At the rev-vdW-DF2 level, clean NiSi(010) with adsorbed BCl₃, face indexed in Pnma with b the shortest axis (0.89 intact molecules per nm²) (remark: the thin slab distorts; the surface is metastable, as it has a lower form; at best metastable, as a reacted form is lower in r2SCAN+rVV10) shows a shortest bond from adsorbate Cl to surface Ni of 2.38 Å. According to r2SCAN+rVV10, HCl adsorbed on bare NiO(100) (coverage 0.73 per nm², reacted: split into Cl (on Ni) and H (on O), 1 Cl-H bond opened) (remark: no Hubbard U) has a shortest bond from adsorbate Cl to surface Ni of 2.29 Å, a shortest bond from adsorbate H to surface O of 1.00 Å and a d_min(H···Cl) for O-H···Cl hydrogen bonds donated by the surface of 2.00 Å. According to rev-vdW-DF2, SiCl₄ on unpassivated, bare Ni(100) (1.04 intact molecules per nm²) (remark: at best metastable, as a reacted form is lower in r2SCAN+rVV10) has a shortest bond from adsorbate Cl to surface Ni of 2.51 Å.